With vdW-DF-cx, we obtain for orthorhombic PtZn (space group Pmmn) a density of states N(E) averaged over approximately EF ± 0.2 eV of 0.322 states/eV per atom and a mean carrier speed at the Fermi energy of 8.007 10⁵ m/s.
With PET-OMat-S (machine-learned potential), we obtain for monoclinic La₄PdIrSn₈ (space group Cm) a B0 of 61 GPa.
Calculations on tetragonal AgCuMgSiSe₄ (space group I4̄) with hybrid DFT (HSE06) yield a ρ_calc of 4.732 g/cm^3, a mean distance to the closest neighbouring atom of 2.392 Å, a cell parameter a of 5.763 Å, a unit-cell edge length c of 11.40 Å and a ⟨dNN⟩ (Mg site, 4-fold coordination) of 2.614 Å.
With mBEEF, we obtain for cubic In₃AlO (space group Pm3̄m) a density of states N(E) averaged over approximately EF ± 0.2 eV of 0.557 states/eV per atom.
Calculations on trigonal AgNa₂Cl₃ (space group P3̄m1) with hybrid DFT (HSE06) yield a formation enthalpy of -1.47 eV per atom.
With HSE06+D3(BJ), we obtain for trigonal MgAl₂SiO₆ (space group P3̄m1) a computed lowest direct bandgap of 3.242 eV and a median optical excitation energy of 14.20 eV.
With DFT-LDA, we obtain for triclinic ordered Zr₀.₅Ti₀.₅Se₃ (space group P1̄) (remark: doubtful: it includes the strain energy of another functional's geometry) a formation enthalpy of -0.97 eV per atom.
With hybrid DFT (HSE06), we obtain for tetragonal SrLaScO₄ (space group I4mm) a computed bandgap energy of 4.85 eV.
Calculations on tetragonal BaPbAl₄S₈ (space group P422) with hybrid DFT (HSE06) yield an average volume per atom of 24.4 A^3/atom.
With DFT (r2SCAN), we obtain for orthorhombic ordered Mg₀.₇₅Hg₀.₂₅Se (space group Pmm2) (in the unit cell of Cd₃HgSe₄) (remark: doubtful) a reciprocal of the direction-averaged inverse hole effective mass of 0.776 m_0.
With DFT-LDA, we obtain for triclinic C₁₂H₁₂N₂S₂ (space group P1̄) (remark: doubtful: it includes the strain energy of another functional's geometry) a formation enthalpy of -0.10 eV per atom.
Calculations on trigonal Ga₃AlPAs₃ (space group P3m1) (biaxially strained by +2% in the (101̄0) plane, cell otherwise fixed) with SCAN+rVV10 yield a reciprocal of the direction-averaged inverse hole effective mass of 0.150 m_0.